With r2SCAN+U, we obtain for FeB3O6 (P63/m) a magnetic moment per atom of 0.00 μB per atom.
Calculations on Cs3LiPb4 (No. 63) with HSE06 yield a calculated band-gap energy of 0.73 eV.
Calculations on Si3P2H6 (No. 199) with r²SCAN yield a calculated band-gap energy of 4.35 eV.
With r2SCAN+U, we obtain for LiMn2F6 (No. 1) an atomic volume of 12.1 Å³/atom.
With r²SCAN, we obtain for Ce2Mn2Zn15 (R-3m) a max. atomic moment of 3.92 μ_B, a spontaneous magnetization of 0.00 T, a magnitude of the spin polarisation P at the Fermi energy of 0.0 % and an E(lowest non-FM order) − E(FM) of -17 meV per magnetic atom.
Calculations on LiBe2(BO3)F2 (No. 1) with r2SCAN+rVV10 yield a bulk modulus B of 46 GPa.
With HSE06, we obtain for Na2LiBe3As3 (No. 156) a B (HSE06) of 48 GPa, a HSE06 shear modulus G of 33 GPa and a Young's modulus E from the HSE06 hybrid functional of 81 GPa.
Calculations on HfZrV4 (No. 216) with GGA-PBEsol yield a formation energy per atom of 0.04 eV/atom.
With r²SCAN, we obtain for MgZrNi (P4/mbm) a volumetric mass density of 5.50 g/cm^3, a cohesive energy of 4.25 eV/atom and a DOS at EF of 0.532 per eV per atom.
Calculations on FeAl3O6 (No. 167) with r2SCAN+U yield a modulus of rigidity (G) of 138 GPa and a modulus of elasticity of 349 GPa.
Calculations on Ba2MgF6 (No. 139) with r²SCAN yield a magnetic moment per atom of 0.00 μB per atom.
With r2SCAN+U, we obtain for KCo2F6 (No. 216) a magnetic moment per atom of 0.11 μB per atom.